Computed values

[r²SCAN+rVV10] CuAlSn2P4 (I-4): net magnetic moment = 0.00 μB/atom
[r²SCAN] ThSi2-type yttrium disilicide: net magnetic moment = 0.00 μB/atom
[r²SCAN] Na2O6OsSn (R3, no. 146) (remark: the magnetic order is undecided): net magnetic moment = 0.00 μB/atom
[r²SCAN+U] Ni5O4(AsO4)2 (C2): net magnetic moment = 0.11 μB/atom
[r²SCAN] SrFeAsO (P4/nmm): net magnetic moment = 0.00 μB/atom
[r²SCAN+rVV10] GeSSe (P-1, no. 2): net magnetic moment = 0.00 μB/atom
[r²SCAN] beta-boron oxide (Cmc2_1, no. 36): net magnetic moment = 0.00 μB/atom
[r²SCAN+rVV10] Li2CaPaF8 (I-4) (remark: the magnetic order is undecided): net magnetic moment = 0.08 μB/atom
[HSE] Mg7Mn6NiO14 (R-3, no. 148): net magnetic moment = 0.00 μB/atom
[r²SCAN+rVV10] WMoO5 (P-1): net magnetic moment = 0.00 μB/atom
[r²SCAN+rVV10] NaAuTe (P63/mmc): net magnetic moment = 0.00 μB/atom
[r²SCAN+rVV10] BiO6RhRu (P2_1/c, no. 14) (remark: the magnetic order is undecided): net magnetic moment = 0.06 μB/atom
[r²SCAN] AsCdK4P (R3m, no. 160): net magnetic moment = 0.00 μB/atom
[r²SCAN] Sc2Ir2B (P2/m): net magnetic moment = 0.00 μB/atom
[r²SCAN+rVV10] F6K4Mg2NbO6Os (I4/mmm, no. 139): net magnetic moment = 0.00 μB/atom
[r²SCAN] C2Sr5Te (Pmm2, no. 25): net magnetic moment = 0.00 μB/atom